{"formula": "In6AlGaP2Sb6", "sg": "Imm2", "xc": "DFT (PBEsol)", "enthalpy of mixing ΔH_mix from the Amm2 end members In3GaPSb3 and In3AlPSb3 [meV per atom]": 0.259}